Task: estimate the B3LYP-D4/C-PCM with no outer waters result for the aqueous [Cd(C4H4O6)(H2O)5] complex (capped trigonal prismatic, singlet, ligand bound by 1 alcohol OH and 1 carboxyl O, protonated at alcohol O and coordinated alcohol O; ligand, in any protonation state: L-tartrate).
Answer: length of the bond between Cd and the carboxyl O of the ligand 2.354 Å, bond length from Cd to the ligand's alcohol OH 2.400 Å, shortest Cd–Ow bond distance 2.361 Å and longest Cd–OH2 bond length 2.423 Å